Calculated properties

r²SCAN gives monoclinic MgCrCo₂P₂ (P2₁/m) a bulk modulus B of 154 GPa.

r²SCAN gives tetragonal Hf₂TiO₆ (I4₁/a) a ΔEf of -3.6 eV/atom.

r²SCAN gives the (111) facet of orthorhombic CsSnBi (C222₁) a surface formation energy of 0.2 J/m^2.

HSE06+D3 predicts that trigonal Ga₂S (P3̄m1) has a net spin moment of 0.0 μ_B/atom.

r²SCAN gives ZnSiO3 (Pnma) a shear elastic modulus of 157 GPa and a tensile modulus of 397 GPa.

r²SCAN gives NiPd3O8 (R-3m) (temperature: 300) a c-axis lattice thermal conductivity at room temperature from the Boltzmann transport equation with r2SCAN of 76.82 W/m-K and a r2SCAN isotope effect P = (κ_pure − κ_nat)/κ_nat on the lattice thermal conductivity at room temperature of 14.1 %.

r²SCAN, with independent particles gives tetragonal Hf₂SnO₂ (I4/mmm) an extinction coefficient κ of the film at a wavelength of 365 nm of 2.10 and an index of refraction of the film at 365 nm of 3.14.

r²SCAN predicts that In(OH)3 (R-3) has a volumetric mass density of 4.35 g/cm3, an energy above the convex hull of competing phases of -25 meV atom⁻¹ and a cohesive energy Ec of 3.92 eV/atom. Experimentally, In(OH)3 (Im-3) has a density of 4.33 g/cm³.